formula & space group & system & experiment & method & remark & result \\
\hline
Cu2FeAl & Fm-3m & - & - & EAM (force field) & not the ground state & lowest optical phonon at the zone centre (negative if imaginary) 167.3 cm⁻¹ \\
RbKCu$_{4}$Cl$_{4}$I$_{2}$ & Pm & +4.5% biaxial strain in the (100) plane, other dimensions held & - & HSE06 & - & mean distance to the nearest neighbour 2.571 Å; shortest distance from Cu to its first shell of neighbours 2.385 Å; longest distance from Cu to its first shell of neighbours 2.868 Å \\
Ag$_{2}$SnSe$_{2}$Te & Cmc2$_{1}$ & - & - & GAM & - & formation energy -0.20 eV per atom \\
Mn3FePt4 & P2/m & on the lattice of Mn3FeNi4 & - & PBEsol+DMFT & - & largest lasting moment of a d shell in the paramagnet 3.161 μB; largest instantaneous moment of a d shell 3.397 μB \\
Fe5Ir & P4/mmm & - & - & MACE-MPA-0 (machine-learned potential) & - & elastic constant C44 136.7 GPa; Poisson's ratio (Hill average) 0.297; longitudinal speed of sound in a polycrystal 5.589 km/s; transverse speed of sound in a polycrystal 3.005 km/s; elastic Debye temperature 431.5 K \\
C$_{18}$H$_{16}$N$_{2}$O$_{4}$ & P$\bar{1}$ & - & - & r²SCAN & doubtful: it includes the strain energy of another functional's geometry & formation energy -0.24 eV per atom \\
Ir2Co2RhAl5 & C2/m & - & - & r²SCAN & - & density of states within about 0.2 eV of the Fermi level 0.398 states/eV per atom \\
Mn$_{2}$Pd$_{4}$SiGe & Amm2 & spins ferromagnetic & - & GGA-PBEsol & - & density of states within about 0.4 eV of the Fermi level 0.442 states/eV per atom; spin polarisation near the Fermi level -23.61 %; largest spin moment on one atom 3.799 μB \\
intermetallic Cs$_{3}$Rb$_{3}$Bi$_{2}$ & P3m1 & -0.8% biaxial strain in the (0001) plane & - & r²SCAN & - & volume 54.5 Å³ per atom \\
Sn$_{3}$SiC$_{2}$ & P1 & at 5 GPa & - & GGA-PBEsol & - & volume 18.1 Å³ per atom \\
Cs$_{4}$RbCuSb$_{2}$ (cesium rubidium copper antimonide) & R$\bar{3}$m & +2% uniaxial strain along [1-100], other dimensions held & - & r²SCAN & - & electron effective mass 0.22 electron masses \\
CaHfPb$_{2}$O$_{6}$ (calcium hafnium lead oxide) & F$\bar{4}$3m & - & - & HSE06+BSE & - & reflectance at 589 nm 16.57 %; refractive index at 589 nm 2.373 \\
intermetallic Mg$_{3}$Ni$_{2}$PdGa$_{3}$ & P$\bar{6}$ & +2% uniaxial strain along [11-20] & - & r²SCAN & - & calculated band gap 0.00 eV \\
intermetallic CuCoAl$_{2}$ & P4/mmm & - & - & r²SCAN & - & density of states within about 0.2 eV of the Fermi level 0.492 states/eV per atom; mean Fermi velocity 4.955 10⁵ m/s \\
Cd$_{5}$Zn$_{2}$STe$_{6}$ & Cm & - & - & Stillinger-Weber (force field) & - & bulk modulus 50 GPa \\
MgZnSiAl$_{2}$ & I4mm & +3% uniaxial strain along [110], other dimensions held & - & SevenNet-0 (machine-learned potential) & - & energy relative to the unstrained cell 4.391 meV/atom; uniaxial stress, positive in tension 2.522 GPa \\
ScSiSe$_{3}$ & P$\bar{3}$1m & - & - & r²SCAN+D3(BJ) & - & elastic constant C13 8.95 GPa; elastic constant C33 32.79 GPa; elastic constant C44 8.53 GPa; Poisson's ratio (Hill average) 0.239 \\
SmSc2O4Cl & P4/mmm & - & - & r²SCAN & - & density of states within about 0.2 eV of the Fermi level 0.527 states/eV per atom; spin polarisation near the Fermi level 100 %; largest spin moment on one atom 4.959 μB \\
Cd$_{6}$MgZnS$_{6}$Se$_{2}$ & Fmm2 & - & - & M06-SX & - & calculated band gap 2.22 eV \\
indium & Pa$\bar{3}$ & - & In (I4/mmm): band gap 0 eV (a metal, no gap) & HSE12s & - & calculated band gap 0.00 eV \\
PuIr$_{3}$B$_{2}$ (plutonium iridium boride) & P6/mmm & - & - & HSE12s & - & magnetic moment 0.91 μB per atom \\
barium selenide & P6$_{3}$/mmc & - & BaSe (NaCl type, Fm-3m): smallest direct gap 3.66 eV (single crystal, 2 K, direct gap at X point) & HSE06 & - & calculated smallest direct gap 3.297 eV; hole mass (harmonic mean over directions) 0.497 m_e \\
SrCa3Ge6 & Pm & - & - & r²SCAN+SOC & - & density of states within about 0.2 eV of the Fermi level 0.185 states/eV per atom \\
ZrRu$_{5}$Si$_{4}$ (zirconium ruthenium silicide) & P4/mmm & - & - & LDA & - & formation energy -0.66 eV per atom \\